Formula  Space group  Functional  Remark  Energy of mixing from MnFe4 and MnCo4 in the C2/m structure [meV/atom]
Mn2Fe7Co  P1  MACE-MPA-0 (machine-learned potential)  doubtful  -8.411